Calculations on a (110)-oriented PdCrO₄ surface (space group I4₁md, #109) (8.9 Å thin film) with MGGAC yield a calculated VBM–CBM gap of 0.00 eV.